First-principles data

Q: What does r²SCAN give for neutral Cu at an interstitial site (Cu_i) in TlLuSe2 (R-3m, rhombohedral) (28-atom supercell, elemental reference states)?
A: The formation energy is 2.09 eV.

Q: What does GGA-PBE give for a neutral S vacancy (VS) (site 3 of 4) in W3S4Se2 (Cm, monoclinic) (27-atom supercell, elemental reference states) (remark: doubtful: it includes the strain energy of another functional's geometry)?
A: The formation energy is 3.02 eV.

Task: estimate the GGA-PBEsol result for a neutral Si-on-Pd antisite defect (SiPd) in PdPtSi (I-4m2, tetragonal) (24-atom supercell, elemental reference states).
Answer: formation energy 1.88 eV

Task: estimate the GGA-PBE result for a neutral Si-on-Ge antisite in zinc-blende SiGe (F-43m) (54-atom cell, Ge-rich).
Answer: formation energy -0.12 eV

Task: estimate the GGA-PBEsol result for a neutral Cd interstitial (Cd_i) in wurtzite CdS (36-atom cell, Cd-rich growth conditions).
Answer: formation energy 2.27 eV

Q: What does GGA-PBEsol give for a neutral Cu vacancy (VCu) in Al5Cu4Ir (P4/m, tetragonal) (30-atom supercell, elemental reference states)?
A: The formation energy is 0.28 eV.

Task: estimate the DFT-LDA result for a neutral Nb vacancy (Vac_Nb) in NbVSe4 (P-6m2, hexagonal) (24-atom supercell, elemental reference states) (remark: doubtful: it includes the strain energy of another functional's geometry).
Answer: formation energy 4.46 eV

Q: What does PBE+D3(BJ) give for a neutral Zr-on-Ti antisite in ZrTiSe3Te (Pm) (24-atom cell, from the pure elements)?
A: The formation energy is -0.63 eV.

Q: What does DFT-LDA give for a neutral Mo-on-Te antisite defect (MoTe) in Mo2S2SeTe (P3m1, trigonal) (24-atom supercell, elemental reference states) (remark: doubtful: it includes the strain energy of another functional's geometry)?
A: The formation energy is 4.33 eV.

Task: estimate the PET-OMat-S (machine-learned potential) result for neutral H at an interstitial site (H_i) in Ti2ZrN3 (P-3m1, trigonal) (24-atom supercell, elemental reference states).
Answer: formation energy 1.72 eV

Q: What does GGA-PBE give for a neutral Co vacancy (VCo) in CoLaO3 (R-3c, rhombohedral) (40-atom supercell, elemental reference states)?
A: The formation energy is 1.73 eV.

Task: estimate the GGA-PBE result for a neutral B vacancy (VB) in BC2N (Pmm2, orthorhombic) (32-atom supercell, elemental reference states) (remark: doubtful: it includes the strain energy of another functional's geometry).
Answer: formation energy 5.60 eV